Calculated properties

cubic PuPd2 (space group Fd-3m, No. 227) / PBEsol / volume per atom 18.1 Å³/atom